Within ωB97M-V//r²SCAN+rVV10, AlMeCl2 adsorbed on amorphous SiO2 with 4.1 OH per nm² (non-dissociative adsorption, θ = 0.69 nm⁻²) (remark: the same calculation in r2SCAN+rVV10 missed its lab check; one small patch, and a learned potential made the glass; counts from the monomer, though the vapour can be largely dimers; the surface is metastable, as it has a lower form) is found to have an adsorption energy (negative if bound) of -1.64 eV. SiH2I2 adsorbed on Cl-terminated Si(100)-(2×1) with one Cl per dimer atom (non-dissociative adsorption, θ = 0.85 nm⁻²) was studied in ωB97M-V//r²SCAN+rVV10 (remark: not checked against measurements; at best metastable, as a reacted form is lower in r2SCAN+rVV10), where its adsorption energy (negative if bound) equals -0.39 eV. Within r²SCAN+rVV10, FeCp2 adsorbed on hydroxylated α-Al2O3(0001), with 15.3 bridging OH per nm² (coverage 0.73 per nm², intact) (remark: not checked against measurements) is found to have an adsorption energy (negative if bound) of -0.72 eV. AlEt3 adsorbed on a free sheet of graphene (non-dissociative adsorption, θ = 0.77 nm⁻²) was studied in r²SCAN+rVV10 (remark: not checked against measurements; counts from the monomer, though the vapour can be largely dimers), where its adsorption energy (negative if bound) equals -0.69 eV. Within optB88-vdW//rev-vdW-DF2, AlH3(N(CH3)3) adsorbed on Mo(110) precovered with 5.3 Br per nm² (1.12 nm² cell) (remark: the same calculation in rev-vdW-DF2 missed its lab check on clean surfaces; the layer rearranges into a higher form than its reference, and a lower one may exist; it may split as it lands) is found to have an adsorption energy E_ads (negative = bound) of -2.79 eV. amorphous HfO2 bearing 6.7 OH per nm², with adsorbed N2H4 (non-dissociative adsorption, θ = 0.84 nm⁻²) was studied in HSE06-D3//r²SCAN+rVV10 (remark: not checked against measurements; one small patch, and a learned potential made the glass), where its adsorption energy (negative if bound) equals -1.39 eV. Ru(0001) with adsorbed CH2CHCHCO was studied in optB88-vdW//rev-vdW-DF2 (remark: the same calculation in rev-vdW-DF2 missed its lab check), where its adsorption energy E_ads (negative = bound) equals -3.17 eV and its formation energy relative to CH4(g), H2O(g) and H2(g) equals 3.13 eV.